Q: What does SCAN give for NbMoS2Se2 (space group P3m1) (remark: doubtful)?
A: The electronic density of states near the Fermi level (within about 0.4 eV) is 0.367 states/eV per atom.

Q: What does PBE give for Nb3Au (space group Pm-3n)?
A: The electronic density of states near the Fermi level (within about 0.4 eV) is 1.192 states/eV per atom, the shear modulus (VRH average) is 67.28 GPa, the Hill-averaged Young's modulus is 179.9 GPa, the single-crystal elastic constant C11 is 345.5 GPa, the single-crystal elastic constant C12 is 103.4 GPa and the single-crystal elastic constant C44 is 44.42 GPa.